Simulation summary

B₂CuO₆Sr₂ in No. 12
functional: r²SCAN+U
magnetic moment: 0.00 μB/atom

intermetallic MnAu₈Zn₂ in No. 12
functional: r2SCAN meta-GGA
magnetic moment: 0.42 μB/atom

TiPd4Zn2Ga in P4/mmm
functional: r2SCAN meta-GGA
states at the Fermi level: 0.46 per eV per atom

Ac2MgN2Br2 in I4/mmm
functional: r²SCAN with spin–orbit coupling
valence spin splitting: 0.00 meV
valence spin splitting coefficient α: 0.00 eV Å
conduction spin splitting: 0.00 meV
conduction spin splitting coefficient α: 0.00 eV Å

CaLa5In6 in Cmmm
functional: r2SCAN meta-GGA
unscreened plasma energy of free electrons: 3.08 eV
least unscreened plasma energy over polarisations: 2.90 eV
lowest plasmon: 10.19 eV
plasmonic quality −ε1/ε2 at 633 nm: 0.19
sunlight absorbed by an opaque piece: 39 %
daylight through a 10 nm film: 21 %

C₉H₆INO in No. 14
functional: r²SCAN+rVV10
field gradient Vzz (O): 25.1 ×10²¹ V/m²
field gradient's asymmetry (O): 0.50
quadrupole coupling size (O): 15.5 MHz
highest NQR line (O): 4.46 MHz
field gradient Vzz (N): 3.50 ×10²¹ V/m²
field gradient's asymmetry (N): 0.43

K2Cd2TeSe2 in C2/m
functional: r²SCAN+rVV10
nearest neighbours (Cd–Se): 2.69 Å
nearest neighbours (Cd–Te): 2.76 Å
nearest neighbours (K–Se): 3.42 Å

intermetallic MgTi₃Ir₄ in No. 166
functional: r2SCAN meta-GGA
absorption of a small sphere in water (400 to 700 nm): 8.9 μm²/μm³
absorption of a small sphere in water (700 to 1350 nm): 4.4 μm²/μm³

Rb5KBr6 in C2/m
functional: HSE06 hybrid DFT
calculated band gap: 5.54 eV

Cl₂FNNd₂ in No. 72
functional: r2SCAN meta-GGA
nearest neighbours (Nd–N): 2.29 Å
nearest neighbours (Nd–F): 2.53 Å
nearest neighbours (Nd–Cl): 3.04 Å

hafnium zirconium silicide (HfZrSi₄) in No. 38
functional: r2SCAN meta-GGA
formation energy: -0.61 eV/atom

La6RhIr3 in P21/m
functional: r2SCAN meta-GGA
plasma frequency: 1.78 eV
rms Fermi velocity: 2.62 ×10⁵ m/s
resistivity times mean free path: 43.4 ×10⁻¹⁶ Ω m²
lowest plasma frequency: 1.64 eV
highest plasma frequency: 1.92 eV
resistivity times mean free path along best axis: 38.5 ×10⁻¹⁶ Ω m²